When Ni3W (Pm-3n) is calculated with LDA, the density of states within about 0.2 eV of the Fermi level is 0.238 states/eV per atom.
We ran PBEsol on AlNNb2 (R-3m) and found that its density of states within about 0.2 eV of the Fermi level is 0.734 states/eV per atom, its mean Fermi velocity is 2.588 10⁵ m/s, its shear modulus (Hill average) is 32.40 GPa, its Young's modulus (Hill average) is 91.70 GPa, its elastic constant C11 is 229.6 GPa and its elastic constant C12 is 117.4 GPa.
When MgNi2Zr (Fm-3m) (applied [001]–[110] shear of +2.25%) is calculated with PBEsol, the density of states within about 0.2 eV of the Fermi level is 0.709 states/eV per atom, the mean Fermi velocity is 4.533 10⁵ m/s, the energy relative to the unstrained cell is 1.695 meV/atom and the shear stress is 1.574 GPa.
We ran r²SCAN on Ba2Cd3Ge4Mg (C222) ((001) biaxial strain, ε = -0.5%) (remark: doubtful) and found that its density of states within about 0.2 eV of the Fermi level is 0.262 states/eV per atom.
When AlFeIrTa (F-43m) is calculated with PBEsol, the density of states within about 0.2 eV of the Fermi level is 0.425 states/eV per atom, the mean Fermi velocity is 3.157 10⁵ m/s, the spin polarisation near the Fermi level is 91.48 %, the shear modulus (Hill average) is 75.69 GPa, the Young's modulus (Hill average) is 205.8 GPa and the elastic constant C11 is 295.7 GPa.
When BaIn2 (Imma) is calculated with r²SCAN, the density of states within about 0.2 eV of the Fermi level is 0.191 states/eV per atom.
We ran r²SCAN on GeMgV (P4/nmm) (at 6 gigapascals) and found that its density of states within about 0.2 eV of the Fermi level is 0.497 states/eV per atom.
When GeSn9 (R3m) (+3% biaxial strain in the (0001) plane) is calculated with LDA, the density of states within about 0.2 eV of the Fermi level is 0.076 states/eV per atom, the energy relative to the unstrained cell is 17.58 meV/atom and the mean in-plane stress, positive in tension is 2.720 GPa.
We ran WC on B4Sc3 (Immm) and found that its density of states within about 0.2 eV of the Fermi level is 0.558 states/eV per atom.
When Cu2ZrAs2 (P-3m1) is calculated with WC, the density of states within about 0.2 eV of the Fermi level is 0.172 states/eV per atom.
When Ga3Mg2Ni (Pmm2) is calculated with HSE06 (remark: doubtful: the k-mesh, or the interpolation on it, may be too coarse), the density of states within about 0.2 eV of the Fermi level is 0.304 states/eV per atom.
We ran LDA on L12 Co3Ti (Pm-3m) (remark: doubtful) and found that its density of states within about 0.2 eV of the Fermi level is 1.109 states/eV per atom, its mean Fermi velocity is 2.434 10⁵ m/s, its spin polarisation near the Fermi level is -81.12 % and its largest spin moment on one atom is 1.075 μB.
We ran rSCAN on Sc3N2 (P-3m1) (+1% biaxial strain in the (0001) plane) and found that its density of states within about 0.2 eV of the Fermi level is 0.323 states/eV per atom.
We ran MS1 on AuRhTe2 (R-3m) and found that its density of states within about 0.2 eV of the Fermi level is 0.130 states/eV per atom.
When InMg3Ni2Rh2 (Fmmm) ((100) biaxial strain, ε = +3%) is calculated with LDA, the density of states within about 0.2 eV of the Fermi level is 0.294 states/eV per atom, the energy relative to the unstrained cell is 14.41 meV/atom and the mean in-plane stress, positive in tension is 5.498 GPa.
We ran HSE06 on VTiSiC3 (P3m1) (at 3 GPa) and found that its density of states within about 0.2 eV of the Fermi level is 0.256 states/eV per atom.
When AlYSn2 (I4/mmm) (on the lattice of MgYSn2) is calculated with HSE06, the density of states within about 0.2 eV of the Fermi level is 0.375 states/eV per atom and the mean Fermi velocity is 8.603 10⁵ m/s.
When La2PdRu (P4/mmm) is calculated with LDA, the density of states within about 0.2 eV of the Fermi level is 0.347 states/eV per atom.
When Co2LiSi (Fm-3m) (fixed LiRh2Si cell) is calculated with HISS, the density of states within about 0.2 eV of the Fermi level is 0.232 states/eV per atom, the spin polarisation near the Fermi level is -13.04 % and the largest spin moment on one atom is 1.835 μB.
We ran LDA on KO8 (I4mm) and found that its density of states within about 0.2 eV of the Fermi level is 0.324 states/eV per atom.
When Sc2RhZn (P4/mmm) is calculated with SCAN, the density of states within about 0.2 eV of the Fermi level is 0.542 states/eV per atom.
When Ag4CaNi (P-6m2) is calculated with optPBE-vdW, the density of states within about 0.2 eV of the Fermi level is 0.406 states/eV per atom.
We ran SOGGA11 on CdRhRuSn (F-43m) (fixed RuRhZnSn cell) and found that its density of states within about 0.2 eV of the Fermi level is 0.330 states/eV per atom and its mean Fermi velocity is 6.939 10⁵ m/s.
When Au4CuSi (Cmmm) (fixed Au4CuGa cell) is calculated with SCAN+rVV10, the density of states within about 0.2 eV of the Fermi level is 0.307 states/eV per atom.